Calculated properties

RPBE gives W self-diffusion along the Σ9 (221)[1-10] symmetric tilt grain boundary in bcc W (remark: the same calculation in r2SCAN missed its lab check; may depend on the cell's width) an Em(W_i) along [11̄0], self-interstitial of 2.19 eV and an Em(W_i) along [114̄], self-interstitial of 2.19 eV.